NbOBrI2 (C2/m) (at 1 GPa) was studied in HSE06+D3, where its calculated smallest direct gap equals 1.514 eV.

Within r²SCAN, tungsten diphosphide (WP₂) (I4/mcm, no. 140) is found to have a density of 9.333 g/cm³, a mean distance to the nearest neighbour of 2.339 Å, a lattice constant a of 5.562 Å, a lattice constant c of 5.654 Å and a mean distance from the P site to its 5 nearest neighbours of 2.499 Å. In experiments on WP2 (phase not stated), the density is 9.17 g/cm³ (X-ray).